r2SCAN+rVV10 gives Al,Ta co-doped antipolar orthorhombic Pbca ZrO2 with 12.5% Al and 12.5% Ta on the cation sites (stress-free, one quasi-random Zr24Al4Ta4O64 cell) (remark: not checked against measurements) an energy relative to the polar Pca21 phase of 25.4 meV per formula unit. r2SCAN+rVV10 predicts that antipolar orthorhombic (Pbca) HfO2 with Gd on 12.5% of the cation sites, Ti on 6.25% of the cation sites and compensating vacancies on 3.12% of the O sites (stress-free, one quasi-random Hf26Gd4Ti2O62 cell) (remark: not checked against measurements; the polar phase is strongly distorted) has an energy relative to the polar Pca21 phase of -14.2 meV per formula unit. DFT-PBEsol gives lutetium- and tantalum-codoped HfO2, space group Pbcn (No. 60), cation-site fractions 6.25% Lu and 6.25% Ta (stress-free, one quasi-random Hf28Lu2Ta2O64 cell) (remark: not checked against measurements) an energy relative to the polar Pca21 phase of 56.8 meV per formula unit. DFT (LDA) predicts that oxygen-deficient tetragonal Hf0.25Zr0.75O2 (P42/nmc), 4.69% of O sites vacant with no charge compensation (stress-free, one quasi-random Zr24Hf8O61 cell) (remark: the same calculation in r2SCAN+rVV10 missed its lab check) has an energy relative to the polar Pca21 phase of 14.8 meV per formula unit. r2SCAN+rVV10 gives monoclinic (P21/c) HfO2 with Gd on 6.25% and Ce on 3.12% of cation sites and compensating vacancies on 1.56% of O sites (stress-free, one quasi-random Hf29Gd2CeO63 cell) (remark: not checked against measurements) an energy relative to the polar Pca21 phase of -21.0 meV per formula unit. r2SCAN+rVV10 gives beryllium-doped tetragonal ZrO2 (space group P42/nmc) with Be on 6.25% of its cation sites and compensating vacancies on 3.12% of its O sites (stress-free, one quasi-random Zr30Be2O62 cell) (remark: this method missed its lab check) an energy relative to the polar Pca21 phase of -39.6 meV per formula unit. DFT (LDA) predicts that beryllium-doped tetragonal Hf0.5Zr0.5O2 (space group P42/nmc) with Be on 9.38% of its cation sites and compensating vacancies on 4.69% of its O sites (stress-free, one quasi-random Zr15Hf14Be3O61 cell) (remark: the same calculation in r2SCAN+rVV10 missed its lab check) has an energy relative to the polar Pca21 phase of -76.7 meV per formula unit. HSE06 on r2SCAN+rVV10 geometries predicts that monoclinic (P21/c) ZrO2 with La on 6.25% of the cation sites, compensating vacancies on 1.56% of the O sites and uncompensated vacancies on 1.56% of the O sites (stress-free, one quasi-random Zr30La2O62 cell) (remark: not checked against measurements) has an energy relative to the polar Pca21 phase of -34.4 meV per formula unit. DFT-PBEsol predicts that monoclinic (P21/c) ZrO2 with Gd on 12.5% of the cation sites and compensating vacancies on 3.12% of the O sites (stress-free, one quasi-random Zr28Gd4O62 cell) (remark: not checked against measurements; a more distorted form of the stress-free polar phase is lower) has an energy relative to the polar Pca21 phase of -38.5 meV per formula unit. DFT-r2SCAN gives antipolar orthorhombic HfO2 (Pbca) with 12.5 cat.% Gd, 6.25 cat.% Ge and charge-compensating oxygen vacancies (3.12% of O sites) (stress-free, one quasi-random Hf26Gd4Ge2O62 cell) (remark: not checked against measurements; a more distorted form of the stress-free antipolar phase is lower) an energy relative to the polar Pca21 phase of 7.6 meV per formula unit. DFT (LDA) gives antipolar orthorhombic (Pbca) Hf0.5Zr0.5O2 with Ce on 12.5% of the cation sites (stress-free, one quasi-random Hf14Zr14Ce4O64 cell) (remark: not checked against measurements) an energy relative to the polar Pca21 phase of -5.8 meV per formula unit. HSE06 on r2SCAN+rVV10 geometries predicts that antipolar orthorhombic HfO2 (Pbca) with 12.5 cat.% Y, 6.25 cat.% Ce and charge-compensating oxygen vacancies (3.12% of O sites) (stress-free, one quasi-random Hf26Y4Ce2O62 cell) (remark: not checked against measurements; the polar phase is strongly distorted) has an energy relative to the polar Pca21 phase of -1.3 meV per formula unit. DFT-PBEsol gives Ga,Ta co-doped antipolar orthorhombic Pbca ZrO2 with 12.5% Ga and 12.5% Ta on the cation sites (stress-free, one quasi-random Zr24Ga4Ta4O64 cell) (remark: not checked against measurements) an energy relative to the polar Pca21 phase of 16.7 meV per formula unit. r2SCAN+rVV10 predicts that tetragonal (P42/nmc) Hf0.5Zr0.5O2 with Dy on 6.25% of the cation sites and compensating vacancies on 1.56% of the O sites (stress-free, one quasi-random Hf15Zr15Dy2O63 cell) (remark: this method missed its lab check) has an energy relative to the polar Pca21 phase of 18.9 meV per formula unit. HSE06 on r2SCAN+rVV10 geometries predicts that antipolar orthorhombic (Pbca) HfO2 with Al on 6.25% of the cation sites, Ti on 3.12% of the cation sites and compensating vacancies on 1.56% of the O sites (stress-free, one quasi-random Hf29Al2TiO63 cell) (remark: not checked against measurements) has an energy relative to the polar Pca21 phase of 2.7 meV per formula unit. DFT-PBEsol gives indium-doped tetragonal HfO2 (space group P42/nmc) with In on 6.25% of its cation sites and compensating vacancies on 1.56% of its O sites (stress-free, one quasi-random Hf30In2O63 cell) (remark: the same calculation in r2SCAN+rVV10 missed its lab check; the tetragonal cell is distorted, and is tetragonal only on average) an energy relative to the polar Pca21 phase of 43.8 meV per formula unit. DFT-PBEsol predicts that monoclinic (P21/c) HfO2 with Y on 12.5% of the cation sites and compensating vacancies on 3.12% of the O sites (stress-free, one quasi-random Hf28Y4O62 cell) (remark: not checked against measurements) has an energy relative to the polar Pca21 phase of -33.7 meV per formula unit. DFT-r2SCAN gives tetragonal HfO2:Ce (P42/nmc, Ce at 9.38% of cations) (stress-free, one quasi-random Hf29Ce3O64 cell) (remark: the same calculation in r2SCAN+rVV10 missed its lab check) an energy relative to the polar Pca21 phase of 59.7 meV per formula unit. DFT (LDA) predicts that tetragonal (P42/nmc) Hf0.5Zr0.5O2 with La on 12.5% of the cation sites, Ge on 6.25% of the cation sites and compensating vacancies on 3.12% of the O sites (stress-free, one quasi-random Hf13Zr13La4Ge2O62 cell) (remark: the same calculation in r2SCAN+rVV10 missed its lab check; the tetragonal cell is distorted, and is tetragonal only on average) has an energy relative to the polar Pca21 phase of -39.2 meV per formula unit. r2SCAN+rVV10 predicts that m-phase HfO2 (P21/c) with a cerium content of 6.25% of all cations (stress-free, one quasi-random Hf30Ce2O64 cell) (remark: not checked against measurements) has an energy relative to the polar Pca21 phase of -27.7 meV per formula unit. DFT (LDA) predicts that P42/nmc-phase Hf0.5Zr0.5O2 with 6.25% Gd and 3.12% Ce cation substitution, compensated by vacancies on 1.56% of the O sites (stress-free, one quasi-random Zr15Hf14Gd2CeO63 cell) (remark: the same calculation in r2SCAN+rVV10 missed its lab check) has an energy relative to the polar Pca21 phase of -4.1 meV per formula unit. DFT-PBEsol predicts that antipolar orthorhombic ZrO2 (Pbca) with 3.12 cat.% Ga, 3.12 cat.% Sc and charge-compensating oxygen vacancies (1.56% of O sites) (stress-free, one quasi-random Zr30GaScO63 cell) (remark: not checked against measurements) has an energy relative to the polar Pca21 phase of -5.5 meV per formula unit. DFT (LDA) gives tantalum and nitrogen co-doped monoclinic Hf0.5Zr0.5O2 (P21/c) with cation-site and anion-site dopant fractions of 3.12% and 1.56% respectively (stress-free, one quasi-random Zr16Hf15TaO63N cell) (remark: not checked against measurements) an energy relative to the polar Pca21 phase of -47.0 meV per formula unit. HSE06 on r2SCAN+rVV10 geometries gives aluminum-doped tetragonal ZrO2 (space group P42/nmc) with Al on 12.5% of its cation sites and compensating vacancies on 3.12% of its O sites (stress-free, one quasi-random Zr28Al4O62 cell) (remark: the same calculation in r2SCAN+rVV10 missed its lab check; the polar phase is strongly distorted; the tetragonal cell is distorted, and is tetragonal only on average) an energy relative to the polar Pca21 phase of -29.4 meV per formula unit.